RbFeZr2O6 in Amm2 / DFT-PBEsol (remark: not the ground state) / directionally averaged hole effective mass (harmonic mean): 2.150 m_0 / maximum local spin moment: 3.506 Bohr magnetons